Computed values

With r²SCAN+rVV10, we obtain for one Kr atom in non-crystalline GeSe₂ (at the top of the barrier in one periodic cell's bottleneck, closest contact 3.25 Å between Kr of the gas and Se of the glass, opening centred 2 Å from the nearest atom of the undisturbed structure) (remark: a learned potential made the glass; one of the path's saddles is unconfirmed, so the barrier may be too low) a krypton partial charge from Bader analysis of -0.02 e, a largest shift in position of a host atom of 1.27 Å and a distortion energy of the glass matrix of 0.73 eV.